First-principles data

MoW2O9 (space group Cmmm), -0.75% uniaxial strain parallel to [001] / PBEsol / distance from O to its farthest first-shell neighbor 1.909 Å / average lateral strain 0.056 %
Sn3Sr2BaO6 (space group C2), under biaxial strain of -1.2% in the (001) plane / r2SCAN / distance from O to its farthest first-shell neighbor 2.540 Å / lattice strain perpendicular to the (001) planes 0.674 %
Hf2S3O (space group P2_1), under biaxial strain of -0.8% in the (100) plane / PBE / distance from O to its farthest first-shell neighbor 2.110 Å / lattice strain perpendicular to the (100) planes 0.887 %
TiSiO4 (space group Cmmm), +4.5% uniaxial strain parallel to [001] / PBEsol / distance from O to its farthest first-shell neighbor 1.970 Å / average lateral strain -1.355 %